Crystal & Case & Functional & Quadrupole coupling eQVzz/h of ⁶⁹Ga [MHz] & Net spin on the atom (in its Voronoi cell) [electrons] \\
\hline
wurtzite GaN & F in an interstitial position paired with F in an interstitial position, charge -1, spin 1/2, about Cs symmetry, nucleus: Ga with 4 N at 1.96 to 1.97 Å, 1.96 Å from the atom with the most spin & r²SCAN on HSE06 geometries & 20.0 & -0.006 \\